Computed values

We ran HSE06 hybrid DFT on Cd4SSeTe2 (P-42m) and found that its calculated VBM–CBM gap is 1.33 eV. We ran HSE06 hybrid DFT on L12 FePd3 (+3% biaxial strain in the (110) plane) and found that its calculated VBM–CBM gap is 0.00 eV. As measured, unstrained FePd3 (Pm-3m) has a band gap of 0 eV (a metal, no gap). We ran r2SCAN meta-GGA on NaCl-type magnesium selenide (+1.2% uniaxial strain along [001]) and found that its calculated density is 4.178 g/cc, its mean nearest-neighbor separation is 2.724 angstrom, its minimum first-shell distance around Mg is 2.724 angstrom, its largest Mg–ligand distance in the first coordination shell is 2.765 angstrom and its mean transverse strain ε_trans is -0.269 %. Measurements on unstrained MgSe (rock salt, Fm-3m) find a density of 4.21 g/cm³. We ran r2SCAN+D4 on cubic boron arsenide (F-43m) and found that its static εr is 9.3.